DFT results

Calculations on VSnO4 (vanadium tin oxide) (#109) with HSE06 yield a theoretical band gap of 2.59 eV.
Calculations on a (110)-oriented film of intermetallic W2PtPd3 (about 9 Å thick (on the ordered crystal's own axes), with Cu for the outermost Pd) with r2SCAN yield a density of states within about 0.2 eV of the Fermi level of 0.487 states/eV per atom.
With HSE06, we obtain for intermetallic YTi2Ni9 (#166) a density of states within about 0.4 eV of the Fermi level of 0.658 states/eV per atom.
Calculations on Hf substituting for Y in YNiAl5 (P4/mmm) (25% Hf) with r2SCAN yield a lattice constant a of 4.173 Å, a lattice constant c of 6.759 Å, a mean distance from the doped site to its 12 nearest neighbours of 2.910 Å and a change in volume per atom of -1.982 %.
Calculations on a (110)-oriented surface of MgZn2Te3 (magnesium zinc telluride) (#20) (11.8 Å film) with r2SCAN yield an electron affinity of 3.41 eV.
Calculations on intermetallic LaIr2Al2(100) surface (#129) (10.7 Å film) with HSE06 (remark: doubtful: it includes the strain energy of another functional's geometry) yield a surface energy of 1.69 J/m².
Calculations on a neutral missing Te atom (site 1 of 3) in a sheet of ordered MoSe0.5Te1.5 (36-atom cell) with HSE12 yield a density of states within about 0.4 eV of the Fermi level of 0.203 states/eV per atom.
With PET-OMat-S (machine-learned potential), we obtain for Ir replacing Rh in intermetallic Sr2Rh2Ga3 (#12) (1 in 8) a substitution energy of 0.20 eV.
Calculations on Fe replacing Ir in D019 MoIr3 (1 in 18) with HSE06 yield a substitution energy of 0.45 eV.
Calculations on a (110)-oriented surface of FeF2 (iron fluoride) (#12) (12.0 Å film) with WC (remark: not the ground state) yield an ionization potential of 4.59 eV.
Calculations on Gd substituting for Nb in NbS (P3m1) (1 in 18) with HSE06 yield a density of states within about 0.4 eV of the Fermi level of 0.489 states/eV per atom, a spin polarisation near the Fermi level of -0.81 %, a net spin moment of the cell of 6.985 μB and a largest spin moment on one atom of 6.980 μB.
With r2SCAN, we obtain for As replacing Bi in Y4Sb3Bi (#221) (1 in 4) a theoretical gap between filled and empty levels of 0.000 eV.
Calculations on ordered Cd0.75Hg0.25S (#6) with r2SCAN yield a lattice constant a of 6.787 Å, a lattice constant b of 4.173 Å and a lattice constant c of 7.219 Å.
Calculations on a (010)-oriented surface of Pt2B (platinum boride) (#58) (5.6 Å film) with r2SCAN+SOC (remark: doubtful) yield a density of states within about 0.2 eV of the Fermi level of 0.485 states/eV per atom.
Calculations on W replacing vanadium in tetragonal LaVO4 (12.5% W) with r2SCAN yield a lattice constant a of 7.478 Å, a lattice constant c of 6.586 Å, a mean distance from the doped site to its 4 nearest neighbours of 1.776 Å and a change in volume per atom of 0.947 %.
Calculations on AgSnF6 (silver tin fluoride) (#2) with LDA yield a density of states within about 0.4 eV of the Fermi level of 0.520 states/eV per atom.
With HSE06, we obtain for a nanosheet of CrSb3S8 (#166) (2 layers) a work function of 5.52 eV.
With rVV10, we obtain for a sheet of CoTeMoO6 (P21212) (1 layer) (remark: not the ground state) an ionization potential of 6.36 eV.
With HSE06, we obtain for a (100) film of Ru4Ni3 (about 8 Å thick ({221} on the underlying cubic axes), with Fe for the outermost Ru) a net magnetic moment of 1.26 μB per atom.
Calculations on RaMnSbF (#129) with SOGGA (remark: not the ground state) yield a density of states within about 0.2 eV of the Fermi level of 0.544 states/eV per atom, a spin polarisation near the Fermi level of -5.79 % and a largest spin moment on one atom of 3.542 μB.
Calculations on a neutral missing Rh atom in intermetallic YRhBi2 (#129) (32-atom cell, from the pure elements) with PBEsol yield a formation energy of 0.29 eV.
Calculations on intermetallic FeIr2Pt(100) surface (#119) (3.8 Å film) with PBEsol yield a surface energy of 2.69 J/m².
With SCAN+rVV10, we obtain for W replacing Si (site 1 of 5) in SiC (#156) (1 in 20) (remark: doubtful: it includes the strain energy of another functional's geometry) a substitution energy of 4.93 eV.
With HSE06, we obtain for ordered In0.5Ga0.5S(001) surface (#15) (11.9 Å film) (remark: doubtful: it includes the strain energy of another functional's geometry) a surface energy of 0.41 J/m².
Calculations on Ge replacing Ga (5-fold site) in intermetallic LaGa6 (#125) (1 in 24) with LDA (remark: doubtful: it includes the strain energy of another functional's geometry) yield a substitution energy of -0.01 eV.
With r2SCAN, we obtain for a (100)-oriented film of intermetallic Ni2AuGa (about 9 Å thick (on the ordered crystal's own axes), with Pt for the outermost Ni) a work function of 4.86 eV.
With HSE06, we obtain for Au replacing Cu (next to 12 Cu) in intermetallic AgCu4 (#139) (1 in 20) a density of states within about 0.4 eV of the Fermi level of 0.225 states/eV per atom.
Calculations on In substituting for Al in CaAu2Al (Pnma) (1 in 8) with HSE06 yield a density of states within about 0.4 eV of the Fermi level of 0.278 states/eV per atom.
With PBEsol, we obtain for a neutral O vacancy (site 3 of 8) in HfTiSi2O8 (Cm) (36-atom cell) (remark: doubtful: the cell isn't fully relaxed) a net spin moment of the cell of 2 μB and a largest spin moment on one atom of 0.784 μB.
Calculations on Au2In3 (P63/mmc) with PBEsol yield a lowest optical phonon at the zone centre (negative if imaginary) of 34.96 cm⁻¹.
Calculations on TiMo3Se7Te (#1) with r2SCAN+rVV10+SOC yield a density of states within about 0.4 eV of the Fermi level of 0.368 states/eV per atom.
With HSE12s, we obtain for NiCu2Al (I-4m2) a density of states within about 0.4 eV of the Fermi level of 0.298 states/eV per atom.